First-principles data

crystal; symmetry; case; theory; remark; result
clean Mo(110); -; "band of the in-plane vibration of H bonded to three Mo (the lower in wavenumber of 2 such; one mode per cell) at the reacting site after the step SiHMe3 → SiMe3* + H*, simulation cell of 1.1 nm²"; r²SCAN+rVV10; "such values missed their lab check in r2SCAN+rVV10; the product may have lower forms"; "harmonic wavenumber 779 cm-1; harmonic wavenumber with D in place of H 549 cm-1"
the reaction Ru(chd)(CO)3* + O* → Ru(cyclo[CH2CHCHCHCHCH])(CO)3* + OH* on Ru(10-11); -; chd: 1,3-cyclohexadiene; harmonic transition-state theory on optB88-vdW//rev-vdW-DF2; "the same calculation in rev-vdW-DF2 missed its lab check on barriers; an adsorbate's ring lies on the surface, and has nearly left its metal; a lower path, on which other bonds change too, may exist"; log10 of the backward rate constant in s⁻¹ (300 °C, per site at unit coverages) -2.9
e + ZrCl₄(NH₃) → Cl + ZrCl₃(NH₃)+ + 2e (dissociative ionization, gas phase); -; -; CCSD(T)//ωB97X-D3(BJ); not checked against measurements; thermochemical threshold energy at 0 K 11.00 eV
cubic V; Im3̄m; Cl bound to a monovacancy, vacancies in thermal equilibrium, Cl₂ partial pressure of 1 bar, neglecting compound formation; r2SCAN meta-GGA; "not checked against measurements; run without spin, though r2SCAN would give the crystal moments"; "log10 of the solubility in Cl atoms per host atom (100 °C) -16.5; log10 of the solubility in Cl atoms per host atom (400 °C) -10.5; log10 of the solubility in Cl atoms per host atom (800 °C) -7.7"
gaseous GeMe3(NiPr2); -; name: (diisopropylamino)trimethylgermane; PBE0-D3(BJ)//ωB97X-D3(BJ); not checked against measurements; "vertical ionization energy 7.15 eV; adiabatic ionization energy 6.76 eV"
a-Ga₂O₃; -; "Ga atom (with a share of the trapped electrons; neighbours O at 1.86, 1.97 and 1.97 Å; nearest metal Ga at 2.62 Å; 1.56 Å from the defect) at an O vacancy (charge 0; the missing O was bonded to 3 Ga; nearest metals Ga at 1.6 Å, Ga at 1.7 Å, Ga at 1.8 Å, Ga at 3.2 Å and Ga at 3.4 Å)"; r²SCAN ΔSCF; "not checked against measurements; a learned potential made the glass"; core-level Ga 2p binding-energy shift (relative to its element's mean in the defect-free film) -0.55 eV
hydroxylated (0001) slab of wurtzite ZnO (bridging OH: 5.6 nm⁻²); -; "C atom (in C2H5OZn; bonded to 2 H, O and C) of the adsorbed product of the step O-ZnEt* + N2O → O-Zn(OEt)* + N2 (earlier: ZnEt2 binds at O-H and loses Et as C2H6), adsorption density 0.92 nm⁻²"; r²SCAN+rVV10; "the slab has an unscreened polarization field; the product may have lower forms"; "bond length C-H 1.10 Å; bond length C-O 1.40 Å; bond length C-C 1.53 Å; height above the adsorbate-free surface's top heavy atom 2.9 Å"
(101) face of α-cristobalite (SiO₂) bearing 4.9 single silanols (≡Si–OH) per square nanometre; -; reaction O-H* + SiF4 → O-SiF3* + HF (first ligand exchange), simulation cell of area 1.63 nm²; r²SCAN+rVV10; not checked against measurements; "adsorption energy before reaction (negative if bound) -0.35 eV; reaction energy (from the separated reactants to the separated products) 0.10 eV; reaction energy (from the separated reactants to the separated products, at the best site found) 0.03 eV; reaction energy (from the separated reactants to the adsorbed products, before desorption) -0.33 eV; desorption energy of the gaseous product 0.43 eV"
GaN(0001), with three F for every four top Ga atoms; -; recoil ejection of F from the surface, kick along the outward normal to the F atom, which has 1 F-Ga bond to the surface and is outermost, 1.05 nm² cell at 0 K; r²SCAN molecular dynamics; "not checked against measurements; from the kinematics of one elastic head-on hit from behind, so not a sputtering threshold"; "minimum He ion energy to give the threshold recoil 9.97 eV; minimum Ne ion energy to give the threshold recoil 5.74 eV; minimum Ar ion energy to give the threshold recoil 6.56 eV; minimum Kr ion energy to give the threshold recoil 9.51 eV; minimum Xe ion energy to give the threshold recoil 13.0 eV; minimum electron energy to give the threshold recoil 47.4 keV"
rutile TiO2; P42/mnm; Ru on Ti's site, charge +1, spin 3/2, about D2h symmetry, nucleus: O with 3 Ti at 1.95 to 1.96 Å, 4.09 Å from the atom with the most spin, mean of 8 alike; HSE06 hybrid DFT; -; "isotropic ¹⁷O hyperfine coupling a -0.16 MHz; axial ¹⁷O hyperfine coupling b (A∥ = a + 2b) -0.26 MHz; quadrupole coupling eQVzz/h of ¹⁷O 1.68 MHz; field-gradient asymmetry η 0.89; net spin on the atom (in its Voronoi cell) 0.002 electrons; net p spin on the atom (in its PAW sphere) 0.002 electrons"
a-InGaO (In:Ga = 1:2); -; "O atom (bonded to 3 Ga; 2.98 Å from the defect) at interstitial H (charge +1; as a hydroxyl; nearest metals Ga at 2.6 Å, Ga at 2.6 Å, Ga at 2.7 Å, Ga at 3.1 Å and In at 3.3 Å)"; r2SCAN meta-GGA; "not checked against measurements; a learned potential made the glass; includes a lasting rearrangement of the glass; without the cell's charged background, about 0.2 eV higher per unit of positive charge; with the core hole its sign may differ"; "initial-state O 1s binding-energy shift (relative to its element's mean in the defect-free film) 0.38 eV; initial-state O 1s binding-energy shift (relative to the same atom without the defect) 0.09 eV"
2H-AlN; -; Mg_Al–Si_Al, C1-symmetric defect with net charge 0; HSE06 at r²SCAN's lattice; -; mean distance from Si to 4 N neighbours (for the defect's Si) 1.771 Å
4H-SiC(0001) passivated with one OH group per surface silicon; -; "band of the torsion of OH bonded to Si (mixed with the motion of the slab's own bonds; 2 modes per cell) at the reacting site before the step O-H* + MoO2Cl2 → O-MoO2Cl* + HCl, simulation cell of 1.0 nm²"; DFT (PBEsol); "an idealized termination; less sure, as it couples to atoms that were held"; harmonic wavenumber (intensity-weighted mean) 631 cm-1
CH₃NH₂ adsorbed on the Al/Cu-terminated (101) surface of θ-CuAl₂; -; -; r²SCAN+rVV10//rev-vdW-DF2; the same calculation in rev-vdW-DF2 missed its lab check; "adsorption energy (negative if bound) -1.23 eV; formation energy (against CH4(g), NH3(g) and H2(g)) -0.08 eV"
reaction NiCp(NO)* → Ni(NO)* + (Cp)* on Ni-terminated δ-Ni2Si(100) (axes b < a < c) precovered with 4.8 I per nm²; -; A = 1.05 nm²; harmonic transition-state theory on r²SCAN+rVV10//rev-vdW-DF2; "the same calculation in rev-vdW-DF2 missed its lab check on clean surfaces' barriers; the saddle has no imaginary mode on a rigid slab; may be too fast, as any rise to the separated fragments isn't counted"; "log10 of the forward rate constant in s⁻¹ (200 °C) 1.7; log10 of the forward rate constant in s⁻¹ (300 °C) 3.6; log10 of the forward rate constant in s⁻¹ (400 °C) 4.9; log10 of the reaction probability per collision from the gas (300 °C, if the layer doesn't block it) 0.0"
transformation of Si(OH)₂(OSiH₃)(CH₂NH₂) plus H₂O into Si(OH)₃(CH₂NH₂) plus SiH₃(OH) under aqueous conditions; -; solutes in molecular (undissociated) form, 1 M in pure water, implicit solvation only; DLPNO-CCSD(T)/CBS//B3LYP-D4 plus ωB97M-V/SMD solvation; checked against only a few measurements; Gibbs energy of reaction at 25 °C 8.3 kJ/mol
amorphous In-Zn oxide (In:Zn = 1:5); -; "O atom (neighbours Zn at 1.94 Å (which has 4 O), Zn at 1.95 Å (4 O), In at 2.11 Å (5 O); 3.9 Å from the defect) at an O vacancy (charge 0; the missing O was bonded to 1 In and 3 Zn; nearest metals Zn at 1.6 Å, Zn at 2.1 Å, Zn at 2.3 Å, In at 2.6 Å and Zn at 3.3 Å)"; HSE06 on r²SCAN geometries; "such values missed their lab check; a learned potential made the glass"; "quadrupole coupling C_Q of ¹⁷O -3.89 MHz; field-gradient asymmetry η 0.75"
ZnTe (F-43m) at a substitutional N doping level of 5.6×10²⁰ cm⁻³ (Te-site dopant fraction x = 3.12%); -; ordered array of neutral impurities with -43m local symmetry, at the pure host's r2SCAN+rVV10 lattice parameters; r2SCAN meta-GGA; not checked against measurements; "mean nearest-neighbor distance of N 1.985 Å; displacement of N from the lattice site 0.00 Å; mean nearest-neighbor distance of the replaced atom in the undoped host 2.633 Å"
Al(C₂H₅)₃* on Al-terminated Al₃Ta(110) precovered by CH₃O* at 8.6 nm⁻²; -; A = 1.4 nm²; r²SCAN+rVV10//rev-vdW-DF2; "the same calculation in rev-vdW-DF2 missed its lab check on clean surfaces; an adsorbed state may be short-lived; it may split as it lands; the layer has a lower arrangement that the search missed; it binds differently on the clean surface"; change in adsorption energy from the clean surface (positive if weaker) 0.93 eV
tetragonal (P42/nmc) ZrO2 with Y on 6.25% of the cation sites and H on 3.12% of the anion sites; -; stress-free, one quasi-random Zr30Y2O62H2 cell; r²SCAN+rVV10; not checked against measurements; "shortest edge of the pseudocubic cell 5.093 Å; middle edge of the pseudocubic cell 5.097 Å; longest edge of the pseudocubic cell 5.198 Å"
Ge(100)-(2×1), with one I on each dimer atom; -; etch step (*Ge)2(*GeI)GeI + H2O(g) + H2O(g) → (*Ge)2(*GeI)Ge(OH) + HI(g) + H2O(g) (H2O replacing I, with a second H2O as the proton's relay), 1.28 nm² cell; HSE06-D3(BJ)//r²SCAN+rVV10 with a ωB97M-V cluster correction; "r2SCAN+rVV10 missed its lab check on barriers; the saddle covers only part of the step"; "activation barrier (from the adsorbed state) 1.11 eV; transition-state energy (relative to the separated reactants) 0.51 eV; reverse barrier (from an intermediate) 0.59 eV; overall barrier (largest rise from any state to a later one, desorption included) 1.44 eV"
baddeleyite (ZrO₂); -; Al_Zr–Ge_Zr, minimum-energy configuration at every charge state; r2SCAN meta-GGA; not checked against measurements; "lowest principal value of the elastic dipole (positive if it expands the crystal) (charge -1, Fermi level at the valence band top) -20.3 eV; middle principal value of the elastic dipole (positive if it expands the crystal) (charge -1, Fermi level at the valence band top) -7.9 eV; highest principal value of the elastic dipole (positive if it expands the crystal) (charge -1, Fermi level at the valence band top) 1.2 eV"
AlH₂(CH₂CHCH₂)* → AlH(CH₂CHCH₂)* + H* on the Al-terminated NiAl(100) surface; -; -; RPBE//rev-vdW-DF2; -; "activation barrier from the adsorbed reactant 0.49 eV; energy of the transition state relative to the gas-phase reactant -1.82 eV"
the reaction Si2H6* → 2 SiH3* on Si-terminated PtSi(011) (axes b < a < c) precovered with 3.8 CH3 per nm²; -; 1.58 nm² cell; RPBE//rev-vdW-DF2; -; "reverse activation barrier from the separately adsorbed products 2.18 eV; energy of the transition state relative to the gas-phase reactant 1.16 eV; energy of the transition state less that on the clean surface, both relative to the gas 0.21 eV"